First-principles data

Task: estimate the r²SCAN+rVV10 result for the reaction aniline → NHPh* + H* (by N-H scission, on the surface's metal atoms) on W(110), with half a layer of O in threefold hollows (2×1) (1.13 nm² cell).
Answer: Bader partial charge on the reacting W atom in the transition-state structure 0.53 e, Bader partial charge on the reacting N atom in the transition-state structure -1.18 e and Bader partial charge on the reacting H atom in the transition-state structure 0.06 e